First-principles data

According to HSE06 on r2SCAN geometries, an O atom (bonded to 3 In and 1 Zn; 2.53 Å from the defect) at an O vacancy with one H 2.1 Å away (charge -1; as H on metal; the missing O was bonded to 3 In and 1 Zn; the metals nearest to the vacant site are Zn at 1.7 Å, In at 1.7 Å, In at 2.1 Å, In at 2.6 Å and Zn at 3.6 Å) in amorphous In-Ga-Zn-O (In:Ga:Zn = 2:1:2) (remark: such values missed their lab check; a learned potential made the glass; it may ionize in a larger cell; metals trap two of the electrons, and in HSE06 such forms are almost never as stable as charge +1) has a ¹⁷O NMR quadrupolar coupling parameter C_Q of -2.15 MHz.
At the r2SCAN+rVV10//rev-vdW-DF2 level, gaseous AlC6H20PSi2 in the saturated vapor over solid Al3(C6H18PSi2)3H6 (C6H18PSi2 has SMILES C[Si](C)(C)[P-][Si](C)(C)C) (molecular crystal, space group P63) (remark: the same calculation in rev-vdW-DF2 missed its lab check on differences between like compounds; melting and decomposition are ignored) shows a vapor mole fraction y_i at P_sat = 1 Torr of 0.00010.
At the TASK on r2SCAN geometries level, Cd-doped 4H-SiC (P6₃mc, 3.0×10²¹ cm⁻³, 6.25% of C sites substituted) (uncharged dopants in a regular array, each on a hexagonal site next to 4 silicon atoms, r2SCAN lattice as before doping, 3m symmetry at the dopant, SOC ignored) (remark: not checked against measurements; the structure may be peculiar to so small a cell; another form is close in energy, and other methods may prefer it) shows a calculated mean energy of the Cd p level in the gap above the valence band edge of 2.31 eV, a calculated Cd p gap-state band bottom, measured from the valence-band maximum of 1.99 eV, a calculated top of the Cd p level in the gap, above the valence band edge of 2.59 eV, an occupancy of the Cd p level in the band gap of 100 % and a share on Cd of the Cd p level in the gap of 31 %.
According to r2SCAN on HSE06 geometries, the In-S pair (In_Si–S_Si) in diamond cubic silicon [Fd-3m] (charge 0, spin 1/2, about C3v symmetry, nucleus: Si with 4 Si at 2.35 to 2.36 Å, 5.86 Å from the atom with the most spin, mean of 3 alike) (remark: probably depends on the cell's size) has a Voronoi spin population of the atom of 0.005 electrons.